| Compound | System | Theory | Remark | Result |
|---|---|---|---|---|
| amorphous Ga-Zn oxide (Ga:Zn = 5:1) | O atom (bonded to 2 Ga and 1 Zn; to 3 Ga and 1 Zn without the defect; 2.38 Å from the defect) at an O vacancy (charge +2; the missing O was bonded to 3 Ga; nearest metals Ga at 2.2 Å, Ga at 2.4 Å, Ga at 2.5 Å, Ga at 2.5 Å and Ga at 2.8 Å) | r2SCAN meta-GGA | such values missed their lab check; a learned potential made the glass; includes a lasting rearrangement of the glass; the sign means little, as η is near 1 | nuclear quadrupole coupling constant C_Q of ¹⁷O -4.86 MHz; quadrupole asymmetry parameter η 0.97 |
| a-In-Ga-O (cation ratio In:Ga = 3:1) | O atom (bonded to 3 In and 1 Ga at 1.90 to 2.35 Å), defect-free, quenched sample 8 | LAK on r2SCAN geometries | such values missed their lab check; a learned potential made the glass | nuclear quadrupole coupling constant C_Q of ¹⁷O 1.36 MHz |
| amorphous Ga-Zn oxide (Ga:Zn = 2:1) | O atom (bonded to 2 Ga and 2 Zn; 3.98 Å from the defect) at an O vacancy (charge +2; the missing O was bonded to 2 Ga and 1 Zn; nearest metals Ga at 2.1 Å, Zn at 2.1 Å, Ga at 2.5 Å, Zn at 2.8 Å and Ga at 3.1 Å) | LAK on r2SCAN geometries | such values missed their lab check; a learned potential made the glass; includes a lasting rearrangement of the glass | nuclear quadrupole coupling constant C_Q of ¹⁷O 2.06 MHz |
| amorphous InGaZnO_x (In/Ga/Zn molar ratio 2/1/3) | O atom (bonded to 2 In and 2 Zn; 3.80 Å from the defect) at interstitial H (charge -1; as H on metal; nearest metals In at 1.8 Å, Zn at 2.4 Å, Zn at 2.5 Å, In at 2.8 Å and Zn at 3.0 Å) | LAK on r2SCAN geometries | such values missed their lab check; a learned potential made the glass; usually not the lowest form at this charge | nuclear quadrupole coupling constant C_Q of ¹⁷O 1.31 MHz |
| a-InGaZnO4 model prepared by cooling at 3 K/ps | O atom (bonded to 2 Ga and 1 Zn; 2.97 Å from the defect) at an O vacancy with one H 3.4 Å away (charge -1; as H on metal; the missing O was bonded to 2 Ga and 2 Zn; the metals nearest to the vacant site are Zn at 1.3 Å, Zn at 1.6 Å, Ga at 2.3 Å, In at 2.8 Å and Ga at 3.2 Å) | r2SCAN meta-GGA | such values missed their lab check; a learned potential made the glass; it may ionize in a larger cell; metals trap two of the electrons, and in HSE06 such forms are almost never as stable as charge +1 | nuclear quadrupole coupling constant C_Q of ¹⁷O 3.80 MHz; quadrupole asymmetry parameter η 0.63 |
| a-In-Zn-O (cation ratio In:Zn = 5:1) | O atom (bonded to 3 In at 2.05 to 2.16 Å), defect-free, quenched sample 5 | r2SCAN with semicore states | such values missed their lab check; a learned potential made the glass | nuclear quadrupole coupling constant C_Q of ¹⁷O 3.78 MHz |
| a-Ga-Zn-O (cation ratio Ga:Zn = 1:1) | O atom (bonded to 1 Ga and 2 Zn; 3.90 Å from the defect) at interstitial H (charge +1; as a hydroxyl; nearest metals Zn at 2.3 Å, Zn at 2.4 Å, Zn at 2.4 Å, Zn at 2.6 Å and Ga at 3.6 Å) | HSE06 on r2SCAN geometries | such values missed their lab check; a learned potential made the glass | nuclear quadrupole coupling constant C_Q of ¹⁷O 4.88 MHz |
| amorphous InGaZnO_x (In/Ga/Zn molar ratio 1/3/2) | O atom (bonded to 1 In, 1 Ga and 2 Zn at 1.83 to 2.15 Å), defect-free, quenched sample 6 | LAK on r2SCAN geometries | such values missed their lab check; a learned potential made the glass | nuclear quadrupole coupling constant C_Q of ¹⁷O -2.38 MHz |
| amorphous Ga-Zn oxide (Ga:Zn = 1:5) | O atom (bonded to 2 Ga; to 2 Ga and 1 Zn without the defect; 3.12 Å from the defect) at interstitial H (charge -1; as a hydroxyl; nearest metals Ga at 2.4 Å, Zn at 2.6 Å, Zn at 2.7 Å, Zn at 2.8 Å and Zn at 2.8 Å) | r2SCAN meta-GGA | such values missed their lab check; a learned potential made the glass; metals trap two of the electrons, and in HSE06 such forms are almost never as stable as charge +1; includes a lasting rearrangement of the glass; the sign means little, as η is near 1 | nuclear quadrupole coupling constant C_Q of ¹⁷O -5.22 MHz; quadrupole asymmetry parameter η 0.93 |
| a-In-Ga-O (cation ratio In:Ga = 2:1) | O atom (bonded to 1 In and 2 Ga; 3.38 Å from the defect) at an O vacancy (charge +2; the missing O was bonded to 3 In and 1 Ga; nearest metals Ga at 1.8 Å, In at 2.1 Å, In at 2.1 Å, In at 2.6 Å and Ga at 3.8 Å) | LAK on r2SCAN geometries | such values missed their lab check; a learned potential made the glass; includes a lasting rearrangement of the glass | nuclear quadrupole coupling constant C_Q of ¹⁷O 4.70 MHz |
| a-Ga2O3 | O atom (bonded to 3 Ga; 3.39 Å from the defect) at an O vacancy with one H 2.3 Å away (charge -1; as H on metal; the missing O was bonded to 3 Ga; the metals nearest to the vacant site are Ga at 1.0 Å, Ga at 1.7 Å, Ga at 3.0 Å, Ga at 3.5 Å and Ga at 3.6 Å) | r2SCAN meta-GGA | such values missed their lab check; a learned potential made the glass; metals trap two of the electrons; includes a lasting rearrangement of the glass; the sign means little, as η is near 1 | nuclear quadrupole coupling constant C_Q of ¹⁷O 6.00 MHz; quadrupole asymmetry parameter η 0.91 |
| amorphous InGaZnO_x (In/Ga/Zn molar ratio 5/1/6) | O atom (bonded to 2 In and 2 Zn; 3.59 Å from the defect) (the lower in coupling of 2 such) at interstitial H (charge -1; as a hydroxyl; nearest metals Zn at 2.3 Å, Zn at 2.4 Å, Zn at 2.5 Å, In at 2.5 Å and Zn at 2.8 Å) | r2SCAN meta-GGA | such values missed their lab check; a learned potential made the glass; it may ionize in a larger cell; metals trap two of the electrons, and in HSE06 such forms are almost never as stable as charge +1; the sign means little, as η is near 1 | nuclear quadrupole coupling constant C_Q of ¹⁷O -2.66 MHz; quadrupole asymmetry parameter η 0.95 |
| amorphous InGaZnO_x (In/Ga/Zn molar ratio 2/3/1) | O atom (bonded to 1 In and 2 Ga; to 2 In and 2 Ga without the defect; 3.36 Å from the defect) at an O vacancy (charge +2; the missing O was bonded to 2 In and 2 Ga; nearest metals Ga at 2.2 Å, In at 2.4 Å, In at 2.5 Å, Ga at 3.0 Å and Ga at 3.3 Å) | r2SCAN meta-GGA | such values missed their lab check; a learned potential made the glass | nuclear quadrupole coupling constant C_Q of ¹⁷O -2.67 MHz; quadrupole asymmetry parameter η 0.45 |
| amorphous InGaZnO_x (In/Ga/Zn molar ratio 1/3/6) | O atom (bonded to 1 Ga and 3 Zn at 1.87 to 2.24 Å), defect-free, quenched sample 7 | LAK on r2SCAN geometries | such values missed their lab check; a learned potential made the glass; the sign means little, as η is near 1 | nuclear quadrupole coupling constant C_Q of ¹⁷O 2.96 MHz |
| amorphous In-Ga-Zn oxide (In:Ga:Zn = 3:2:1) | O atom (bonded to 1 In, 1 Ga and 1 Zn; 3.46 Å from the defect) at an O vacancy (charge +2; the missing O was bonded to 1 In, 2 Ga and 1 Zn; nearest metals In at 2.3 Å, Ga at 2.3 Å, Ga at 2.4 Å, Zn at 2.9 Å and Ga at 3.0 Å) | r2SCAN meta-GGA | such values missed their lab check; a learned potential made the glass; the sign means little, as η is near 1 | nuclear quadrupole coupling constant C_Q of ¹⁷O 4.28 MHz; quadrupole asymmetry parameter η 0.91 |
| amorphous In-Ga oxide (In:Ga = 1:2) | O atom (bonded to 2 In and 1 Ga; 3.20 Å from the defect) at interstitial H (charge +1; as a hydroxyl; nearest metals Ga at 2.2 Å, Ga at 2.4 Å, Ga at 2.7 Å, Ga at 2.7 Å and Ga at 2.8 Å) | r2SCAN meta-GGA | such values missed their lab check; a learned potential made the glass; includes a lasting rearrangement of the glass | nuclear quadrupole coupling constant C_Q of ¹⁷O 5.00 MHz; quadrupole asymmetry parameter η 0.09 |